Simulation summary

## aqueous oxidation of the Si-H bond of Si(OSiH3)3-H (a cluster model of silicon's native oxide) by peracetic acid with HF, extra explicit H2O: 3, etchant: 1 M and preassociated, oxidation: multistep
LC-ωPBE-D3(BJ)/SMD//B3LYP-D4 results
remark: this method missed its lab check; in ωB97M-V/SMD it lies below a neighboring minimum, so is no barrier from that side
Gibbs energy of the first transition state relative to the separated reactants (Si-O forms and H transfer, 25 °C): 73.1 kJ/mol